Ba2GeSbAs [P2_1/m] by r2SCAN+rVV10 => CIELAB lightness 64, CIE 1976 a* coordinate 0.00, CIELAB b* -4, chroma C* 4
Sc4Pt5Ag [P4/mmm] by DFT (r2SCAN) => interband contribution to ε_2 at 0.5 eV 37, interband contribution to ε_2 at 0.75 eV 32, interband contribution to ε_2 at 1 eV 27, interband contribution to ε_2 at 1.25 eV 18, interband contribution to ε_2 at 1.5 eV 13, interband contribution to ε_2 at 2 eV 11
Ag8AuIn2 [C2/m] by DFT (r2SCAN) => interband contribution to ε_2 at 3 eV 5.0, interband contribution to ε_2 at 5 eV 3.3
Ti5P3 [P6_3/mcm] by DFT (r2SCAN) => optical dielectric constant (real part, 633 nm) -4.1, dielectric loss factor ε″ at 633 nm wavelength 21
Ca8MgN4 [I4/m] by DFT (r2SCAN) => Fermi-level DOS projected onto Ca 3d orbitals (per eV per Ca atom) 0.18, Fermi-level DOS projected onto N 2p orbitals (per eV per N atom) 0.069
CaCoPN [P4/nmm] by DFT (r2SCAN) => N quadrupolar coupling constant C_Q (absolute value) 0.787 MHz, highest N NQR frequency 0.590 MHz
ScCo3Si7 [R-3c] by DFT (r2SCAN) => average partial charge on scandium by Bader partitioning 1.63 e, average partial charge on cobalt by Bader partitioning -0.90 e, average partial charge on silicon by Bader partitioning 0.15 e
Sr2CuAg3Sn4 [P-4m2] by DFT (r2SCAN) => spectral reflectance R(λ) at 450 nm 44 %, spectral reflectance R(λ) at 550 nm 37 %, spectral reflectance R(λ) at 633 nm 54 %, spectral reflectance R(λ) at 650 nm 58 %
CrMoO4 [I4_1md] by r2SCAN+U => m_e* 2.10 m_e
Sc2CoInC [P4/mmm] by DFT (r2SCAN) => spectral reflectance R(λ) at 450 nm 46 %, spectral reflectance R(λ) at 550 nm 51 %, spectral reflectance R(λ) at 633 nm 50 %, spectral reflectance R(λ) at 650 nm 50 %
C14H26N4O10 [P-1] by r2SCAN+rVV10 => C 2p PDOS per atom integrated over occupied states 2.6, normalized first moment of the occupied C 2p projected density of states about the VBM -5.22 eV, H 1s PDOS per atom integrated over occupied states 0.5, normalized first moment of the occupied H 1s projected density of states about the VBM -6.39 eV, O 2p PDOS per atom integrated over occupied states 4.8, normalized first moment of the occupied O 2p projected density of states about the VBM -2.85 eV
KLiSeO3·2H2O [P1] by DFT (r2SCAN) => average partial charge on potassium by Bader partitioning 0.89 e, average partial charge on lithium by Bader partitioning 0.90 e, average partial charge on hydrogen by Bader partitioning 0.63 e, average partial charge on selenium by Bader partitioning 2.00 e, average partial charge on oxygen by Bader partitioning -1.26 e